DFT results

When a neutral Se vacancy in hexagonal NiSe in P63/mmc (32-atom cell, Ni-rich) is calculated with DFT-PBEsol, the formation energy is 0.94 eV.
We ran DFT-PBEsol on a neutral Zn vacancy (VZn) in MgZnO2 in P4/mmm (32-atom cell, from the pure elements) and found that its formation energy is 3.75 eV.